Computed values

[DFT (r2SCAN)] Sc3Ru2RhSn3 in P-62m, 119Sn Mössbauer spectrum: tin isomer shift referenced to SnO₂ or CaSnO₃ = 1.66 mm/s, quadrupole splitting ΔEQ of Sn = -1.19 mm/s, electric field gradient Vzz at Sn = 14.3 ×10²¹ V/m², EFG asymmetry parameter η at the Sn site = 0.18
[DFT (r2SCAN)] Pt8Ga2Sn in C2/m, 119Sn Mössbauer spectrum: tin isomer shift referenced to SnO₂ or CaSnO₃ = 1.35 mm/s, quadrupole splitting ΔEQ of Sn = 1.28 mm/s, electric field gradient Vzz at Sn = -14.3 ×10²¹ V/m², EFG asymmetry parameter η at the Sn site = 0.70
[DFT (r2SCAN)] Mn2 Sn1 Zr2 in Cmmm, #65, Mössbauer hyperfine parameters of 119Sn: tin isomer shift referenced to SnO₂ or CaSnO₃ = 1.67 mm/s, quadrupole splitting ΔEQ of Sn = -1.27 mm/s, electric field gradient Vzz at Sn = 15.3 ×10²¹ V/m², EFG asymmetry parameter η at the Sn site = 0.13
[DFT (r2SCAN)] Nb1 S4 Sn2 Ta1 in P6̄m2, #187, Mössbauer hyperfine parameters of 119Sn: tin isomer shift referenced to SnO₂ or CaSnO₃ = 3.08 mm/s, quadrupole splitting ΔEQ of Sn = -1.24 mm/s, electric field gradient Vzz at Sn = 15.0 ×10²¹ V/m², EFG asymmetry parameter η at the Sn site = 0.00
[DFT (r2SCAN)] La1 Mg1 Pd1 Sn2 in I4̄m2, #119, Mössbauer hyperfine parameters of 119Sn: tin isomer shift referenced to SnO₂ or CaSnO₃ = 1.77 mm/s, quadrupole splitting ΔEQ of Sn = -1.03 mm/s, electric field gradient Vzz at Sn = 11.7 ×10²¹ V/m², EFG asymmetry parameter η at the Sn site = 0.62
[DFT (r2SCAN)] Ag1 Mg4 Sn1 in C2/c, #15, Mössbauer hyperfine parameters of 119Sn: tin isomer shift referenced to SnO₂ or CaSnO₃ = 2.20 mm/s, quadrupole splitting ΔEQ of Sn = 0.78 mm/s, electric field gradient Vzz at Sn = -9.25 ×10²¹ V/m², EFG asymmetry parameter η at the Sn site = 0.26
[r2SCAN+rVV10] La4 P1 Sn1 Te2 in P2/m, #10, Mössbauer hyperfine parameters of 119Sn: tin isomer shift referenced to SnO₂ or CaSnO₃ = 2.00 mm/s, quadrupole splitting ΔEQ of Sn = -0.14 mm/s, electric field gradient Vzz at Sn = 1.66 ×10²¹ V/m², EFG asymmetry parameter η at the Sn site = 0.34
[r2SCAN+rVV10] ordered Sn₀.₅Ge₀.₅Sb in R3̄m, #166, Mössbauer hyperfine parameters of 119Sn: tin isomer shift referenced to SnO₂ or CaSnO₃ = 2.46 mm/s, quadrupole splitting ΔEQ of Sn = 0.09 mm/s, electric field gradient Vzz at Sn = -1.11 ×10²¹ V/m², EFG asymmetry parameter η at the Sn site = 0.00